Q: What does HSE06-D3(BJ)//r2SCAN+rVV10 give for the reaction GaCH3(g) + H* → GaH(CH3)* (insertion in a surface bond) at a surface Si atom on H/Si(110) (1.25 nm² supercell) (remark: not checked against measurements)?
A: The E(pre-reaction complex) − E(surface) − E(gas-phase reactant) is -0.49 eV and the E_rxn of the product vs. separated reactants is -1.37 eV.

Task: estimate the HSE06-D3(BJ)//r2SCAN+rVV10 result for the etch step (*O)2SiF2 + Cl2(g) → (*O)SiClF2 + *OCl (Cl2 breaking the Si-O back bond) on geminal-silanol-terminated α-quartz SiO2(0001) (9.7 OH nm⁻²) (1.44 nm² surface cell) (remark: not checked against measurements).
Answer: E_ads = E(surface + reactant) − E(surface) − E(reactant) -0.33 eV